## bilayer of PtSSe (S-Pt-Se from the bottom) on PtSSe (Se-Pt-S from the bottom) sliding from AcB CaB to AcB AbC stacking, atomic planes listed from the bottom, A/B/C for anions and a/b/c for cations
HSE06-D3(BJ) on r²SCAN+rVV10 geometries results
remark: not checked against measurements
change in the electrostatic potential jump, upper minus lower vacuum: 192.3 mV
switchable out-of-plane polarization P_2D (half the absolute change in dipole per area): 0.851 pC/m

## HfSSe (S-Hf-Se from the bottom) on HfSe2 bilayer sliding from AbC AcB to AbC BaC stacking, stacking listed bottom to top, anions in uppercase, layers strained to a common in-plane lattice constant
LDA results
remark: not checked against measurements; rough, as the gap is nearly or fully closed
change in the electrostatic potential jump, upper minus lower vacuum: -139.7 mV
switchable out-of-plane polarization P_2D (half the absolute change in dipole per area): 0.619 pC/m
Eb for sliding out of AbC BaC stacking: 11.82 meV per unit cell
area-normalized sliding barrier from AbC BaC stacking: 1.027 meV/Å²
Eb for sliding out of AbC AcB stacking: 10.21 meV per unit cell
peak interlayer shear stress (AbC BaC start): 236 MPa

## bilayer of WSiGeN4 (N-Si-N-W-N-Ge-N from the bottom) on WSi2N4 sliding from AbBcBbA BcCaCcB to AbBcBbA CaAbAaC stacking, stacking listed bottom to top, anions in uppercase, layers strained to a common in-plane lattice constant
HSE06-D3(BJ) on r²SCAN+rVV10 geometries results
remark: not checked against measurements
change in the electrostatic potential jump, upper minus lower vacuum: -277.6 mV
switchable out-of-plane polarization P_2D (half the absolute change in dipole per area): 1.229 pC/m